- bare Ge(100)-p(2×2) surface with asymmetric dimers, one impact of a neutral 15 eV Ar atom, normal incidence, b = 1.00 Å and 1.57 Å to Ge atoms at 1.6 Å and 3.0 Å below the top respectively, T_s = 0 K, depth counted from the highest atom of the host, positive below: r2SCAN molecular dynamics (remark: one trajectory, not a mean) depth of the projectile (at 1.3 fs) -2.64 Å, depth of the projectile (at 8.9 fs) -1.99 Å, depth of the projectile (at 16.6 fs) -1.34 Å, depth of the projectile (at 24.4 fs) -0.69 Å, depth of the projectile (at 33 fs) -0.06 Å, depth of the projectile (at 39.2 fs) 0.30 Å